Calculated properties

r2SCAN+rVV10 run on NH2/NH-terminated β-Si3N4(0001) (6.0/6.0 per nm²) after swapping 0.7 NH2 per nm² for Br, cell area 1.50 nm² finished: mean Bader charge before the modification (surface Si bonded to 1 Br of the added atoms) = 3.22 e, mean Bader charge after the modification (surface Si bonded to 1 Br of the added atoms) = 3.12 e, mean length of the intact back bonds to N before the modification (surface Si bonded to 1 Br of the added atoms) = 1.723 Å, mean length of the intact back bonds to N after the modification (surface Si bonded to 1 Br of the added atoms) = 1.706 Å
RPBE//r2SCAN+rVV10 run on molybdenum (110) surface with a half-monolayer (2×1) oxygen overlayer in threefold hollow sites, after adsorption of 10.7 chlorine atoms per square nanometer, reaction 1/2 Cl2(g) → Cl(surface), cell area 1.12 nm² (remark: r2SCAN+rVV10 missed its lab check; a rebuilt layer, which a real surface needn't reach) finished: mean reaction energy (from zero up to this coverage) = -1.18 eV, mean reaction energy (from 7.2 per nm² up to this coverage) = -1.00 eV
RPBE run on a Ga dangling bond (backed by two As and one O) near the interface of Al2O3 on cation-terminated In0.5Ga0.5As(001), 0.5 Å into the In0.5Ga0.5As from interface 2, the lower cation-terminated (001) face of In0.5Ga0.5As against Al2O3, total charge 0, reaction: Ga-H + H2O → Ga-OH + H2 (remark: one path at one site in one model; an end point may not be fully relaxed; more than one step, with one saddle converged; the path dips below its end; the products have a lower arrangement; not checked against measurements) finished: reverse barrier = 0.39 eV
DFT (PBEsol) run on monoclinic hafnium(IV) oxide in P21/c, v_O-mediated S_O diffusion, path: the lowest for long-range travel within one plane, charge +2 (remark: a rival form or path lies close; not checked against measurements) finished: lowest principal value of the saddle's elastic dipole less the ground state's orientation average (positive if it expands the crystal) = -1.5 eV, middle principal value of the saddle's elastic dipole less the ground state's orientation average (positive if it expands the crystal) = 3.9 eV, highest principal value of the saddle's elastic dipole less the ground state's orientation average (positive if it expands the crystal) = 11.5 eV
r2SCAN+rVV10 run on polar orthorhombic ZrO2 (space group 29) with cation-site Nd at 6.25% and compensating O vacancies on 1.56% of the O sublattice, 0 GPa, Zr30Nd2O63 quasirandom supercell, single configuration (remark: not checked against measurements) finished: Hill bulk modulus = 198 GPa, Hill shear modulus = 98 GPa
HISS run on interstitial F in amorphous In-Ga-Zn oxide (In:Ga:Zn = 4:2:3), at a site where it rests at charge -1 as a fluoride ion, with F bonded to Zn at 2.14 Å, In at 2.26 Å, In at 2.30 Å, Fermi level at the conduction band minimum, against ½F2 (remark: a learned potential made the glass; not checked against measurements; one site in one model) finished: formation energy (charge -1) = -4.04 eV
PBE0-D3(BJ)/SMD//B3LYP-D4 run on Ge-O bond breaking by F⁻(aq) in GeO2 modeled as a GeCl3-OGeH3 cluster, plus 3 explicit H2O, etchant conc. 1 M, proceeding associatively (remark: this method missed its lab check; in ωB97M-V/SMD it lies below a neighboring minimum, so is no barrier from that side) finished: Gibbs energy of the first transition state relative to the separated reactants (Ge-F forms, 25 °C) = 45.9 kJ/mol
CCSD(T)//ωB97X-D3(BJ) run on the gas-phase dissociative ionization e⁻ + SiMe2(NC4H8) → SiMe(NC4H8)⁺ + CH3 + 2 e⁻, ligand: pyrrolidino (remark: not checked against measurements) finished: thermochemical threshold energy at 0 K = 9.47 eV
rev-vdW-DF2 run on Rh(acac)(CO) surface species (acac = 2,4-pentanedionate) on (111)-oriented Rh, acac: acetylacetonate (remark: this method missed its lab check) finished: formation energy (against Rh(s), CH4(g), H2O(g) and H2(g)) = 5.69 eV
DFT (r2SCAN) run on amorphous Ga-Zn-O with Ga:Zn = 1:5, O atom (bonded to 1 Ga and 2 Zn; 2.57 Å from the defect) at interstitial H (charge +1; as a hydroxyl; nearest metals Zn at 2.6 Å, Zn at 2.7 Å, Zn at 2.8 Å, Zn at 3.0 Å and Zn at 3.0 Å) (remark: not checked against measurements; a learned potential made the glass; includes a lasting rearrangement of the glass; without the cell's charged background, about 0.2 eV higher per unit of positive charge; with the core hole its sign may differ) finished: initial-state O 1s binding-energy shift (relative to its element's mean in the defect-free film) = -0.29 eV, initial-state O 1s binding-energy shift (relative to the same atom without the defect) = 0.00 eV
B3LYP-D4/C-PCM run on the transition state in the aqueous oxidation of the Ge-Ge bond of GeH2(GeH3)-GeH3 (a cluster model of germanium) by peracetic acid with HF, 3 further explicit waters, etchant at 1 mol/L, its parts already together, one-step oxidation; at this point: 2 Ge-O bonds form, Ge-Ge breaks, O-O breaks and H transfer finished: Ge-Ge distance (bond to the leaving group) = 2.578 Å, magnitude of the imaginary frequency = 499 cm-1, Ge-O distance (forming bond) = 2.401 Å, angle between the forming bond and the bond to the leaving group = 60 degrees
RPBE on r2SCAN+rVV10 geometries run on Pt adatom on freestanding pristine h-BN monolayer, biaxially stretched by 6% (remark: the same calculation in r2SCAN+rVV10 missed its lab check) finished: binding energy (at its deepest site, against the free atom, positive if bound) = 1.47 eV, energy relative to the free atom (at the transition state for passing through) = 2.49 eV
LAK on r2SCAN geometries run on Si (Fd-3m) with In on 3.12% of the Si sites (1.5×10²¹ cm⁻³), periodic array of neutral dopants, at the undoped r2SCAN lattice, no spin-orbit coupling (remark: the same calculation in HSE06 missed its lab check) finished: calculated change in the band gap (undoped host with as many holes in jellium) = 0.032 eV, optical effective mass (undoped host with as many holes in jellium) = 0.411 m_e, unscreened plasma energy (undoped host with as many holes in jellium) = 2.28 eV
scalar-relativistic Hartree-Fock run on beryllium–hafnium neutral-atom pair in isolation, lowest-energy electronic solution found, vs. two non-interacting atoms (remark: not checked against measurements) finished: interaction energy (0.15 Å apart) = 8584.6 eV, interaction energy (0.2 Å apart) = 4735.0 eV, interaction energy (0.25 Å apart) = 2863.7 eV, interaction energy (0.3 Å apart) = 1862.9 eV, interaction energy (0.35 Å apart) = 1270.4 eV, interaction energy (0.4 Å apart) = 889.6 eV
ωB97M-V//ωB97X-D3(BJ) run on MoO2Cl⁻(g) → MoO2(g) + Cl⁻(g) (remark: not checked against measurements; a ground state's spin is unsure) finished: dissociation energy at 0 K = 3.52 eV
HSE06 ΔSCF on r2SCAN geometries run on low-density amorphous InGaZnO4 (5.24 g/cm³), Zn atom (neighbours O at 1.94, 1.95, 1.98 and 2.17 Å; nearest metal In at 3.10 Å; 2.6 Å from the defect) at interstitial H (charge +1; as a hydroxyl; nearest metals Ga at 2.5 Å, Ga at 2.6 Å, Zn at 2.6 Å, In at 2.7 Å and Ga at 2.9 Å) (remark: not checked against measurements; a learned potential made the glass; without the cell's charged background, about 0.2 eV higher per unit of positive charge) finished: core-level Zn 2p binding-energy shift (relative to its element's mean in the defect-free film) = 0.47 eV
DFT (r2SCAN) run on a-InGaZnO (In:Ga:Zn = 3:1:1), O atom (bonded to 3 In and 1 Zn at 1.96 to 2.32 Å), sample 3, generated by quenching, no defect introduced (remark: such values missed their lab check; a learned potential made the glass) finished: quadrupole coupling C_Q of ¹⁷O = -2.10 MHz, field-gradient asymmetry η = 0.62
LC-ωPBE-D3(BJ)/SMD//B3LYP-D4 run on Si nitride Si-N scission by HCl (Si(NHSiH3)3-NH2 cluster, aqueous phase), 1 mol dm⁻³ preassociated etchant, 3 further water molecules treated explicitly, direct adduct-free route, not the lowest-lying one located (remark: this method missed its lab check; ωB97M-V's Si-N barriers are far below those from measured etch rates) finished: Gibbs energy barrier at 25 °C (largest rise from the reactants or any minimum reached first) = 62.5 kJ/mol
r2SCAN ΔSCF on r2SCAN+rVV10 geometries run on amorphous Al2O3 with 7.2 OH per nm², surface Al atom (bonded to 5 O, and to N of the adsorbate; 1.9 Å below the adsorbate-free surface's top heavy atom) beside reacted Al(NMe2)3 (turned into C6H19AlN3 (with H from the slab, on Al and O)), coverage 0.90 per nm² (remark: its lab check passed, but had no case like this; one small patch, and a learned potential made the glass; the surface is metastable, as it has a lower form; other products may be lower) finished: core-level Al 2p3/2 binding-energy shift (relative to the substrate's own line) = 0.43 eV, initial-state part of the Al 2p3/2 shift (relative to the substrate's own line) = 0.52 eV, final-state (screening) part of the Al 2p3/2 shift (relative to the substrate's own line) = -0.09 eV
r2SCAN (VASP) run on indium monoarsenide in F-43m, substitutional Sb on the As site at the (111) intrinsic stacking fault, net charge 0 e finished: relaxation volume (far from the fault) = 12.0 Å³
r2SCAN+rVV10 with PBEsol's Born charges and ε∞ run on anatase polymorph of TiO2 with 1 La and 1 Ta incorporated substitutionally at Ti sites for every 8 formula units, lowest in energy of the arrangements tried, relaxed to σij = 0, P1 space group, ideal anatase frame with a ≤ b, one domain, fixed-strain response at 0 K (remark: this method missed its lab check; the cell is polar, so this may be a frozen ferroelectric's response) finished: permittivity between fields of ±1 MV/cm (along a) = 44.8, polarization induced by 1 MV/cm (along a, in the stiffer sense) = 3.73 μC/cm², energy density stored at 1 MV/cm (along a, in the stiffer sense) = 1.85 J/cm³, polarization induced by 1 MV/cm (along a, in the softer sense) = 4.03 μC/cm², energy density stored at 1 MV/cm (along a, in the softer sense) = 2.05 J/cm³
transition-state theory on optB88-vdW//r2SCAN+rVV10 run on hydroxylated (-111) surface of monoclinic ZrO2, with 4.5 bridging OH groups per nm², reaction O-H* + HfCl4 → O-HfCl3* + HCl at a full inhibitor layer of butanethiol (bound by BuSH + OH* → C4H9S* + H2O; 3.0 per nm²), less one molecule per cell,, supercell area 1.33 nm², p_gas = 10 Pa (remark: not checked against measurements; from a constrained structure, not a true saddle; the products lie above the transition state; with estimated vibrations) finished: Arrhenius activation energy of the reaction from the adsorbed state (250 °C) = 0.78 eV, log10 of the rate constant of the reaction from the adsorbed state in s⁻¹ (250 °C) = 5.6, log10 of the reaction probability per collision (250 °C) = 0.0
r2SCAN+rVV10 run on Hf0.5Zr0.5O2 with the monoclinic P21/c structure and 6.25% cationic substitution by Si, +3% biaxial strain relative to the polar phase's (111) plane, lowest-energy orientation for this phase, one Hf15Zr15Si2O64 SQS cell finished: effective coordination number of O = 3.1, mean bond length of O = 2.089 Å
DFT (r2SCAN) run on clean Si(100)-p(2×2) (buckled dimers) + 0.8 HCl/nm², recoil ejection of Cl from the surface, chlorine at the very top of the slab, attached through 1 Cl–Si bond, recoiling perpendicularly outward, 0 K, 1.18 nm² cell (remark: Bader's method divides the host's own bonds unreliably) finished: mean Bader charge of the Si bonded to it (before the kick) = 0.60 e